Calculated properties

## monoclinic ZrTa₂C₃ (C2/m, monoclinic)
DFT (r2SCAN) results
enthalpy of formation: -0.83 eV per atom

## TbMgNi (Cmcm)
DFT (r2SCAN) results
enthalpy of formation: -0.31 eV per atom

## orthorhombic BiSbSe₃
r2SCAN+D4 results
enthalpy of formation: -0.36 eV per atom

## La8BiSc7O24 (P-1)
hybrid DFT (HSE06) results
enthalpy of formation: -3.48 eV per atom

## B1 gallium mononitride
DFT (r2SCAN) results
enthalpy of formation: -0.18 eV per atom
lab value: GaN (P63mc): formation enthalpy -37.7 kcal/mol (standard heat of formation extracted from N2 equilibrium pressure curve, equilibrium N2 pressure)

## monoclinic Zr₄TiN₄ (C2/m, monoclinic)
DFT (r2SCAN) results
enthalpy of formation: -1.71 eV per atom

## tetragonal W₃Ge₄ (I4/mmm, tetragonal)
DFT (r2SCAN) results
enthalpy of formation: 0.12 eV per atom

## orthorhombic Mo₂O(PO₄)₂ (Pnma, orthorhombic)
r2SCAN+U results
enthalpy of formation: -2.23 eV per atom